Simulation summary

A (103) slab of Lu2MoO6 (I-42m, #121) (O-terminated, with O and Lu beneath) was studied in r2SCAN meta-GGA, where its surface energy equals 0.82 J/m².
The (001) surface of Fe6GeSi (P4/mmm) (ending in half a plane of FeGe over 2 Fe) was studied in r2SCAN meta-GGA, where its surface energy equals 2.17 J/m².
The (0001) surface of SmOs2 (P63/mmc) (ending in half a plane of Os over Sm) was studied in r2SCAN meta-GGA, where its surface energy equals 1.91 J/m².
Within r2SCAN meta-GGA, the (11-20) surface of La3ScO6 (R-3) (ending in half a plane of La over O) is found to have a surface energy of 1.25 J/m².
Within r2SCAN+rVV10, a (101) slab of MgZnTe2 (I-42d, #122) (terminated by half a plane of Te, with Mg beneath) is found to have a surface energy of 0.56 J/m².
Within r2SCAN meta-GGA, a (02-21) slab of Rh3Se8 (R-3, #148) (terminated by 3 Se, with Se beneath) is found to have a surface energy of 0.73 J/m².
A (001) slab of LaRhAl6 (P4/mmm, #123) (terminated by half a plane of La, with Al beneath) was studied in r2SCAN meta-GGA, where its surface energy equals 1.36 J/m².
A (201) slab of cubic tin tungstate (O-terminated, with O, Sn (out of SnO), O (out of SnO) and SnW beneath) was studied in r2SCAN meta-GGA, where its surface energy equals 0.24 J/m².
Within r2SCAN meta-GGA, a (100) slab of yavapaiite-type SrGe(PO4)2 (C2/m, #12) (O-terminated, with O and P beneath) is found to have a surface energy of 1.03 J/m².
A (100) slab of L21 MgNi2Sn (terminated by half a plane of Ni, with MgSn beneath) was studied in r2SCAN meta-GGA, where its surface energy equals 1.68 J/m².
A (102) slab of RbLiO (Pnma, #62) (Li-terminated, with Rb beneath) was studied in r2SCAN meta-GGA, where its surface energy equals 0.44 J/m².
Within r2SCAN meta-GGA, the (001) surface of GaV2O5 (P-1) (ending in half a plane of O over 2 O and GaVO2) is found to have a surface energy of 0.79 J/m².
Within r2SCAN meta-GGA, a (101) slab of LaCuOTe (lanthanum copper oxytelluride) (P4/nmm, #129) (La-terminated, with CuO beneath) is found to have a surface energy of 0.63 J/m².
Within r2SCAN meta-GGA, a (10-1) slab of NaH3Se2O6 (sodium trihydrogen selenite) (P21/c, #14) (terminated by H (out of HO), with O, O (out of HO), O, NaHSe2, O and HO beneath) is found to have a surface energy of 0.26 J/m².
Within r2SCAN meta-GGA, the (100) surface of Ni4GeSi3 (P21/m) (ending in half a plane of Ni over 2 Si) is found to have a surface energy of 2.29 J/m².
Within r2SCAN meta-GGA, a (001) slab of Ca3Ru2O7 (bilayer calcium ruthenate) (P2/c, #13) (terminated by O (out of CaO), with Ca (out of CaO), O, RuO, CaO, RuO, O, CaO, CaO and O beneath) is found to have a surface energy of 1.44 J/m².
A (110) slab of MgCrO4 (magnesium chromate) (C2/m, #12) (O-terminated, with O and Mg beneath) was studied in r2SCAN meta-GGA, where its surface energy equals 0.35 J/m².
Within r2SCAN meta-GGA, a (110) slab of YV2Al20 (Fd-3m, #227) (terminated by half a plane of VAl, with 2 Al beneath) is found to have a surface energy of 1.32 J/m².
Within r2SCAN+rVV10, a (100) slab of Pb2PdBr6 (P21/c, #14) (Br-terminated, with Pb beneath) is found to have a surface energy of 0.27 J/m².
A (110) slab of Ta2O5 (tantalum pentoxide) (Pbam, #55) (O-terminated, with O and Ta beneath) was studied in r2SCAN meta-GGA, where its surface energy equals 0.65 J/m².
A (331) slab of ThO2 (thorium dioxide) (Fm-3m, #225) (O-terminated, with Th beneath) was studied in r2SCAN meta-GGA, where its surface energy equals 1.23 J/m².
A (001) slab of α-zinc diphosphide (P43212, #96) (Zn-terminated, with P beneath) was studied in r2SCAN meta-GGA, where its surface energy equals 0.62 J/m².
A (001) slab of monoclinic lithium metatitanate (terminated by half a plane of Li, with 3 O beneath) was studied in r2SCAN meta-GGA, where its surface energy equals 1.04 J/m².
Within r2SCAN meta-GGA, a (100) slab of CoPd3Cu2 (P4/mmm, #123) (terminated by half a plane of CoCu2, with 3 Pd beneath) is found to have a surface energy of 1.82 J/m².
Within r2SCAN meta-GGA, a (101) slab of chalcopyrite zinc germanium arsenide (terminated by half a plane of As, with Zn, As and Ge beneath) is found to have a surface energy of 0.77 J/m².
A (100) slab of TaFeCoGa (F-43m, #216) (terminated by half a plane of FeCo, with TaGa beneath) was studied in r2SCAN meta-GGA, where its surface energy equals 2.84 J/m².
Within r2SCAN meta-GGA, a (310) slab of NiAlCr4S8 (F-43m, #216) (terminated by NiCrS2 (out of NiAlCr2S4), with half a plane of Cr2S4, AlCrS2 (out of NiAlCr2S4) and Cr2S4 beneath) is found to have a surface energy of 0.78 J/m².
The (110) surface of GeV4S8 (F-43m) (ending in S over half a plane of S and V) was studied in r2SCAN meta-GGA, where its surface energy equals 0.60 J/m².
Within r2SCAN meta-GGA, a (111) slab of Ca2BiO4 (Fd-3m, #227) (terminated by half a plane of Ca, with Bi beneath) is found to have a surface energy of 0.85 J/m².
A (20-1) slab of Li2O2 (lithium peroxide) (C2/m, #12) (Li-terminated, with O beneath) was studied in r2SCAN meta-GGA, where its surface energy equals 0.69 J/m².
A (110) slab of YCrO4F (C2/m, #12) (F-terminated, with O beneath) was studied in r2SCAN meta-GGA, where its surface energy equals 0.62 J/m².
The (131) surface of Ca5As4P4 (C2/m) (ending in P over As) was studied in r2SCAN meta-GGA, where its surface energy equals 0.58 J/m².